Relaxed structures from a DFT study of SiF adsorbed on Pt(111)

They can include metastable forms and reference structures, such as a clean host or a free molecule. Learned potentials proposed many of the starting structures, and made any amorphous part.

A slab (FPt76Si), relaxed in rev-vdW-DF2 with the first 38 atoms held:
78
Lattice="12.1874 0 0 -6.0937 10.5546 0 0 0 22.5" pbc="T T F"
Pt 0 0 6
Pt 4.811 0.555 6
Pt 9.622 1.111 6
Pt 2.245 1.667 6
Pt 7.056 2.222 6
Pt -0.321 2.777 6
Pt 4.49 3.333 6
Pt 9.301 3.889 6
Pt 1.924 4.444 6
Pt 6.735 5 6
Pt -0.641 5.555 6
Pt 4.169 6.111 6
Pt -3.207 6.666 6
Pt 1.604 7.222 6
Pt 6.414 7.777 6
Pt -0.962 8.333 6
Pt 3.849 8.888 6
Pt -3.528 9.444 6
Pt 1.283 9.999 6
Pt 3.207 0.37 8.283
Pt 8.018 0.926 8.283
Pt 0.641 1.481 8.283
Pt 5.452 2.037 8.283
Pt 10.263 2.592 8.283
Pt 2.886 3.148 8.283
Pt 7.697 3.703 8.283
Pt 0.321 4.259 8.283
Pt 5.132 4.814 8.283
Pt -2.245 5.37 8.283
Pt 2.566 5.925 8.283
Pt 7.377 6.481 8.283
Pt 0 7.036 8.283
Pt 4.811 7.592 8.283
Pt -2.566 8.147 8.283
Pt 2.245 8.703 8.283
Pt -5.132 9.258 8.283
Pt -0.321 9.814 8.283
Pt 4.49 10.369 8.283
Pt 1.603 0.184 10.536
Pt 6.421 0.731 10.537
Pt 11.226 1.293 10.543
Pt 3.855 1.852 10.537
Pt 8.663 2.402 10.537
Pt 1.29 2.968 10.538
Pt 6.095 3.517 10.542
Pt -1.277 4.076 10.537
Pt 8.336 5.184 10.536
Pt -1.6 6.85 10.542
Pt -4.174 7.96 10.537
Pt -1.919 9.623 10.535
Pt 3.535 4.641 10.56
Pt 0.974 5.749 10.56
Pt 5.763 6.296 10.56
Pt 3.211 7.406 10.588
Pt 0.654 8.506 10.561
Pt 5.443 9.068 10.559
Pt 2.894 10.171 10.559
Pt 0.033 0.026 12.84
Pt 4.813 0.553 12.836
Pt 9.621 1.153 12.843
Pt 2.262 1.665 12.832
Pt 7.064 2.231 12.835
Pt -0.316 2.786 12.832
Pt 4.504 3.303 12.842
Pt 9.307 3.898 12.832
Pt 1.921 4.416 12.834
Pt 6.773 4.991 12.843
Pt -0.659 5.545 12.842
Pt -3.199 6.669 12.835
Pt 6.457 7.787 12.834
Pt -0.986 8.351 12.843
Pt -3.52 9.457 12.834
Pt 1.267 10.034 12.836
Pt 4.239 6.029 12.931
Pt 1.51 7.214 12.929
Pt 3.897 8.995 12.927
Si 3.22 7.416 14.441
F 3.22 7.418 16.03

A slab (FPt76Si), relaxed in rev-vdW-DF2 with the first 38 atoms held:
78
Lattice="12.1874 0 0 -6.0937 10.5546 0 0 0 22.5" pbc="T T F"
Pt 0 0 6
Pt 4.811 0.555 6
Pt 9.622 1.111 6
Pt 2.245 1.667 6
Pt 7.056 2.222 6
Pt -0.321 2.777 6
Pt 4.49 3.333 6
Pt 9.301 3.889 6
Pt 1.924 4.444 6
Pt 6.735 5 6
Pt -0.641 5.555 6
Pt 4.169 6.111 6
Pt -3.207 6.666 6
Pt 1.604 7.222 6
Pt 6.414 7.777 6
Pt -0.962 8.333 6
Pt 3.849 8.888 6
Pt -3.528 9.444 6
Pt 1.283 9.999 6
Pt 3.207 0.37 8.283
Pt 8.018 0.926 8.283
Pt 0.641 1.481 8.283
Pt 5.452 2.037 8.283
Pt 10.263 2.592 8.283
Pt 2.886 3.148 8.283
Pt 7.697 3.703 8.283
Pt 0.321 4.259 8.283
Pt 5.132 4.814 8.283
Pt -2.245 5.37 8.283
Pt 2.566 5.925 8.283
Pt 7.377 6.481 8.283
Pt 0 7.036 8.283
Pt 4.811 7.592 8.283
Pt -2.566 8.147 8.283
Pt 2.245 8.703 8.283
Pt -5.132 9.258 8.283
Pt -0.321 9.814 8.283
Pt 4.49 10.369 8.283
Pt 1.6 0.179 10.54
Pt 6.423 0.732 10.533
Pt 11.228 1.284 10.541
Pt 3.853 1.855 10.534
Pt 8.665 2.395 10.536
Pt 1.29 2.966 10.537
Pt 6.098 3.518 10.54
Pt -1.282 4.07 10.534
Pt 8.334 5.183 10.539
Pt 0.97 5.741 10.54
Pt -1.609 6.848 10.535
Pt 0.649 8.51 10.54
Pt -1.929 9.623 10.532
Pt 3.543 4.648 10.559
Pt 5.769 6.302 10.581
Pt 3.225 7.404 10.581
Pt -4.19 7.957 10.559
Pt 5.449 9.056 10.58
Pt 2.902 10.16 10.558
Pt 0.018 0.036 12.836
Pt 4.818 0.554 12.825
Pt 9.618 1.138 12.838
Pt 2.254 1.665 12.828
Pt 7.06 2.22 12.832
Pt -0.321 2.788 12.827
Pt 4.497 3.308 12.833
Pt 9.312 3.894 12.829
Pt 1.917 4.43 12.835
Pt 6.764 4.97 12.837
Pt -0.637 5.551 12.826
Pt -3.175 6.662 12.837
Pt 1.576 7.22 12.836
Pt -0.955 8.34 12.828
Pt -3.498 9.454 12.836
Pt 1.267 10.016 12.838
Pt 4.137 6.014 12.96
Pt 6.524 7.79 12.954
Pt 3.791 8.977 12.956
Si 4.818 7.599 14.468
F 4.818 7.599 16.058
